{"formula": "o-HfO2", "sg": "Pca21", "case": "Al(Hf)-N(O) pair, ground-state structure at each charge state q", "xc": "DD-r2SCAN", "remark": "not checked against measurements", "defect relaxation volume in charge state -1 at E_F = E_VBM [Å3]": -0.9, "relaxation volume of the defect with charge -1, electron chemical potential at the CBM [Å3]": -2.7}